{"formula": "bare (110) face of tungsten", "case": "reaction HfCp2Cl2 → Hf(C5H5)2Cl* + Cl* (HfCp2Cl2 = dichlorobis(cyclopentadienyl)hafnium) at a full inhibitor layer of acetic acid (bound by AcOH → C2H3O2* + ½ H2; 7.4 per nm²), less one molecule per cell,, 1.48 nm² of surface per supercell", "xc": "rev-vdW-DF2//r2SCAN+rVV10", "remark": "not checked against measurements; from a constrained structure, not a true saddle; its electronic state is in doubt; the inhibitors move aside, over an unknown barrier", "activation barrier (from the adsorbed state) [eV]": 2.03}
{"formula": "Ta(110) (clean surface)", "case": "ordered monolayer of the phosphonic acid C6H7O3P (R-PO(OH)2 → RPO3H* + ½ H2, R = phenyl), 5.21 molecules/nm², 2 per cell", "xc": "optB88-vdW on rev-vdW-DF2 geometries", "remark": "not checked against measurements; noisy by about 0.05 eV", "work function of the uncoated surface [eV]": 4.99}
{"formula": "H₂O adsorbed on Mo(110) with an F precoverage of 10.7 nm⁻²", "case": "slab area 1.12 × 10⁻¹⁴ cm² per cell", "xc": "optB88-vdW//rev-vdW-DF2", "remark": "the same calculation in rev-vdW-DF2 missed its lab check on clean surfaces; the layer has a lower arrangement that the search missed", "adsorption energy (negative if bound) [eV]": -1.00, "change in adsorption energy from the clean surface (positive if weaker) [eV]": -0.31}
{"formula": "monoclinic Hf₀.₅Zr₀.₅O₂, space group P21/c, doped with lanthanum (6.25% of cation sites) and containing 1.56% compensating oxygen vacancies", "case": "in-plane cell vectors of the polar phase's (111) plane scaled by +3% biaxial strain, own orientation of lowest energy, one special quasi-random Hf₁₅Zr₁₅La₂O₆₃ cell", "xc": "DFT (LDA)", "remark": "not checked against measurements", "shortest edge of the pseudocubic cell [Å]": 4.968, "middle edge of the pseudocubic cell [Å]": 5.120, "longest edge of the pseudocubic cell [Å]": 5.322}
{"formula": "gaseous AlCl2(NMe2)⁺", "case": "doublet, cation of: dichloro(dimethylamido)aluminium", "xc": "ωB97X-D3(BJ)", "zero-point energy [eV]": 2.306}
{"formula": "gas-phase reaction SiH3(NMe2) → SiH2 + HNMe2", "xc": "ωB97M-V//PBE0-D3(BJ)", "remark": "not checked against measurements", "activation enthalpy at 298 K (one step) [kJ/mol]": 275.9, "Gibbs energy of activation at 298 K and 1 bar (one step) [kJ/mol]": 275, "Gibbs energy of activation at 500 K and 1 bar (one step) [kJ/mol]": 275, "Gibbs energy of activation at 700 K and 1 bar (one step) [kJ/mol]": 274}
{"formula": "CH₂CCHC(ads) → CHCCHC(ads) + H(ads) on the Rh(111) surface", "xc": "harmonic transition-state theory on optB88-vdW//rev-vdW-DF2", "remark": "the same calculation in rev-vdW-DF2 missed its lab check on barriers", "log10 of the forward rate constant in s⁻¹ (200 °C)": 5.4, "log10 of the forward rate constant in s⁻¹ (300 °C)": 6.8, "log10 of the forward rate constant in s⁻¹ (400 °C)": 7.8, "log10 of the backward rate constant in s⁻¹ (300 °C, per site at unit coverages)": 6.6}
{"formula": "amorphous In-Ga oxide (In:Ga = 1:1)", "case": "O atom (bonded to 3 Ga at 1.83 to 2.14 Å), defect-free, quenched sample 4", "xc": "HSE06 on r2SCAN geometries", "remark": "such values missed their lab check; a learned potential made the glass", "quadrupole coupling C_Q of ¹⁷O [MHz]": 6.45}
{"formula": "isolated neutral As–Hg diatomic system", "case": "lowest electronic state identified", "xc": "scalar-relativistic r2SCAN", "highest occupied orbital energy (0.35 Å apart) [eV]": -3.57, "highest occupied orbital energy (0.4 Å apart) [eV]": -4.62, "highest occupied orbital energy (0.45 Å apart) [eV]": -3.56, "highest occupied orbital energy (0.5 Å apart) [eV]": -3.16, "highest occupied orbital energy (0.6 Å apart) [eV]": -2.59, "highest occupied orbital energy (0.7 Å apart) [eV]": -2.40}
{"formula": "reaction Bi(NH₂)₃(g) + e⁻ → Bi(NH₂)₂(g) + NH₂⁺(g) + 2e⁻", "xc": "r2SCAN-D4//ωB97X-D3(BJ)", "remark": "not checked against measurements", "thermochemical threshold energy at 0 K [eV]": 13.44}
{"formula": "gas-phase negative ion formation via e⁻ + CH₂Cl → CH₂ + Cl⁻", "xc": "PBE0-D3(BJ)//ωB97X-D3(BJ)", "remark": "not checked against measurements", "thermochemical threshold energy at 0 K [eV]": 0.60}
{"formula": "gas-phase reaction Al(N(CH3)2)F2 → AlHF2 + CH3NCH2", "xc": "transition-state theory on ωB97M-V//PBE0-D3(BJ) with Lindemann falloff", "remark": "this method missed its lab check on main-group rates; the saddle lies below the separated products", "log10 of the rate constant in s⁻¹ (300 °C, in 100 Pa of N2)": -1.8}
{"formula": "gaseous MoMe3⁻", "case": "quintet, anion of: trimethylmolybdenum", "xc": "ωB97M-V//ωB97X-D3(BJ)", "remark": "the singlet is spin-contaminated, so the true gap may differ much; a ground state's spin is unsure", "electronic energy of the singlet relative to the quintet [eV]": 0.53}
{"formula": "ZrPtGe", "sg": "Pnma", "case": "r2SCAN structure, axes b < a < c", "xc": "LAK", "remark": "its Fermi surface is small, so slight doping could change this greatly", "product ρλ of resistivity and mean free path (constant mean free path, along a) [×10⁻¹⁶ Ω m²]": 231, "product ρλ of resistivity and mean free path (constant mean free path, along b) [×10⁻¹⁶ Ω m²]": 127, "product ρλ of resistivity and mean free path (constant mean free path, along c) [×10⁻¹⁶ Ω m²]": 206, "product ρλ of resistivity and mean free path (constant mean free path, from the conductivity's mean over directions) [×10⁻¹⁶ Ω m²]": 176}
{"formula": "amorphous HfO₂ film surface with an areal OH density of 6.7/nm²", "case": "HfI4 adsorbed on a full inhibitor layer of butylphosphonic acid (bound by BuPO3H2 + OH* → PC4H10O3* + H2O; 3.3 per nm²), 1.19 nm² of surface per supercell", "xc": "optB88-vdW//r2SCAN+rVV10", "remark": "not checked against measurements; one patch of a glass that a learned potential made", "molecular adsorption energy (negative if bound) [eV]": -0.80}
{"formula": "non-crystalline In₂O₃", "case": "O atom (bonded to 4 In; 2.74 Å from the defect) at an O vacancy holding two H (charge 0; as two H on metals; the missing O was bonded to 4 In; nearest metals In at 1.8 Å, In at 2.4 Å, In at 2.5 Å, In at 3.1 Å and In at 3.7 Å)", "xc": "HSE06 on r2SCAN geometries", "remark": "such values missed their lab check; a learned potential made the glass", "quadrupole coupling C_Q of ¹⁷O [MHz]": -1.82}
{"formula": "gas-phase oxidative addition Ir(hfac)(CO) + NH3 → IrH(hfac)(NH2)(CO)", "case": "hfac: hexafluoroacetylacetonate", "xc": "transition-state theory with Eckart tunneling on ωB97M-V//ωB97X-D3(BJ)", "remark": "this method missed its lab check on rates; in ωB97M-V at 300 °C it's limited by collisions, so only an upper bound; overstated, as the saddle lies below the reactants; may be far slower at low pressure; the pair may be trapped as a complex", "log10 of the rate constant in cm³ molecule⁻¹ s⁻¹ (100 °C, high-pressure limit)": -9.3, "log10 of the rate constant in cm³ molecule⁻¹ s⁻¹ (200 °C, high-pressure limit)": -9.2, "log10 of the rate constant in cm³ molecule⁻¹ s⁻¹ (300 °C, high-pressure limit)": -9.2, "log10 of the rate constant in cm³ molecule⁻¹ s⁻¹ (400 °C, high-pressure limit)": -9.3}
{"formula": "wurtzite Al₀.₆₇Sc₀.₃₃N(0001) film sandwiched between two Pt(001) electrodes under short-circuit boundary conditions", "case": "thickness 8 cation planes, cation-ordered alloy (zigzag chains of the less abundant cation), fcc-Pt strained in plane to the ferroelectric, atomically sharp interfaces, monodomain", "xc": "PBEsol on r2SCAN+rVV10 geometries", "remark": "the same calculation in r2SCAN+rVV10 missed its lab check; the electrode is strained by up to 5.8%; includes any change in the interface's bonding", "change in the electron barrier on polarization switching (pointing away from the electrode minus toward it) [eV]": -0.19}
{"formula": "the second transition state in the aqueous oxidation of the Si-Si bond of SiH2(OH)-SiH2OH (a cluster model of silicon) by H2O2", "case": "3 further explicit waters, etchant at 1 mol/L, multistep oxidation; at this point: 2 H transfers", "xc": "B3LYP-D4/C-PCM", "Si-Si distance (bond to the leaving group) [Å]": 2.364, "magnitude of the imaginary frequency [cm-1]": 613}
{"formula": "the reaction SiBr2Cl2* → SiBrCl2* + Br* on Si-terminated TaSi2(10-12)", "xc": "RPBE//rev-vdW-DF2", "remark": "not checked against measurements", "reaction energy (each species adsorbed separately) [eV]": -0.75}
{"formula": "isolated neutral Cu–Lu diatomic system", "case": "lowest electronic state found, unrestricted calculation", "xc": "scalar-relativistic CCSD(T)", "remark": "unlike r2SCAN's", "net number of unpaired spins (1.8 Å apart)": 0.00}
{"formula": "interstitial hydrogen near the interface between amorphous Al₂O₃ and the underlying amorphous InGaZn₄O₇", "case": "4.5 Å from interface 1 in a-Al₂O₃, bonded to 1 O for q = +1 and to 2 Al for q = -1", "xc": "hybrid DFT (HSE06)", "remark": "one site in one model", "net spin moment (charge state 0) [μB]": 1, "intrinsic atomic orbital (IAO) charge of the H atom (charge state 0) [e]": 0.07, "largest Hirshfeld spin of one atom, on H (charge state 0) [μB]": 0.61}
{"formula": "unpassivated Si(100) with a p(2×2) asymmetric-dimer structure compared to a-HfO₂ with 6.7 OH sites per square nanometer", "case": "initial uptake of AsH3 with no inhibitor, precursor pressure of 10 Pa", "xc": "transition-state theory on rev-vdW-DF2//r2SCAN+rVV10 (no better than guessing on published processes)", "remark": "this method missed its lab check on sticking probabilities; first steps on ideal surfaces, not a film's selectivity; one patch of a glass that a learned potential made; the limits are for a further step that takes 1 s or no time; this approach missed its lab check on selectivity; uptake on HfO2 may be too low", "lower limit of log10 of the uptake rate on bare Si over that on HfO2 (400 °C)": 4.2, "lower limit of log10 of the uptake rate on bare Si over that on HfO2 (500 °C)": 2.0, "lower limit of log10 of the uptake rate on bare Si over that on HfO2 (600 °C)": 0.3, "upper limit of log10 of the uptake rate on bare Si over that on HfO2 (400 °C)": 16.7, "upper limit of log10 of the uptake rate on bare Si over that on HfO2 (500 °C)": 14.8, "upper limit of log10 of the uptake rate on bare Si over that on HfO2 (600 °C)": 13.3}
{"formula": "two layers of pseudomorphic Rh on Ir(111)", "xc": "r2SCAN+rVV10", "remark": "the program warned about an electronic state; the slab's magnetism may be an artefact; the added element's arrangement is assumed", "work function [eV]": 5.2}